{"compound": "Ti2Pb3O7", "space_group": "I4/mmm, tetragonal", "method": "an optimally tuned hybrid (PBE-based)", "tuned percentage of short-range HF exchange [%]": 15.1, "Wannier function spread (tuning orbital) [Å²]": 2.34}
{"compound": "Ga2Si2O7", "space_group": "P2_1/c, monoclinic", "method": "an optimally tuned hybrid (PBE-based)", "tuned percentage of short-range HF exchange [%]": 34.1, "Wannier function spread (tuning orbital) [Å²]": 0.87}
{"compound": "orthorhombic MgGeN2", "space_group": "Pna2_1, orthorhombic", "method": "an optimally tuned hybrid (PBE-based)", "tuned percentage of short-range HF exchange [%]": 24.4, "Wannier function spread (tuning orbital) [Å²]": 1.36}
{"compound": "Li2SbS3", "space_group": "P-1, triclinic", "method": "an optimally tuned hybrid (PBE-based)", "tuned percentage of short-range HF exchange [%]": 31.7, "Wannier function spread (tuning orbital) [Å²]": 2.18}